First-principles data

[ωB97X-D3(BJ)] vapor-phase ligand metathesis of WH3Cl3 with AlH3 giving WH4Cl2 and AlH2Cl: length of the newly formed W–H bond in the first product = 1.67 angstrom, MBO(W–H) for the new bond in the first product = 0.90, Hirshfeld partial charge on the W atom of the first product = 0.42 e, newly formed Al–Cl bond distance in product 2 = 2.10 angstrom, Mayer bond order (MBO) of the newly formed Al–Cl bond in the second product = 1.18, Hirshfeld (stockholder) charge on the second product's Al atom = 0.52 e
[ωB97X-D3(BJ)] reactant complex of the gas-phase abstraction WH2Cp2 + Br → WHCp2 + HBr, total electron spin 1/2: W–H separation for the bond that undergoes scission in the reaction = 1.69 angstrom, Mayer bond order of the W–H bond broken in the reaction = 0.87, d(Br–H) for the bond formed by the reaction = 2.71 angstrom, Br-H Mayer bond order (bond formed by the reaction) = 0.00
[ωB97X-D3(BJ)] vapor-phase ligand metathesis of WH3Cl3 with BH3 giving WH4Cl2 and BH2Cl: length of the newly formed W–H bond in the first product = 1.67 angstrom, MBO(W–H) for the new bond in the first product = 0.90, Hirshfeld partial charge on the W atom of the first product = 0.42 e